formula & symmetry & case & functional & remark & length of the most stretched Rh–Rh bond at 0% tensile strain [Å] & length of the most stretched Rh–Rh bond at 1.2% tensile strain [Å] & length of the most stretched Rh–Rh bond at 3% tensile strain [Å] & length of the most stretched Rh–Rh bond at 6% tensile strain [Å] & length of the most stretched Rh–Rh bond at 9% tensile strain [Å] \\
\hline
rhodium metal & Fm-3m & strained along the (110) plane normal, no lateral cell relaxation & r2SCAN & run without spin, though a magnetic state lies lower at the highest stress & 2.687 & 2.719 & 2.768 & 2.848 & 2.929 \\